Simulation summary

## GaBP2 (space group P3m1, #156)
PBE results
electron band mass: 0.32 m_0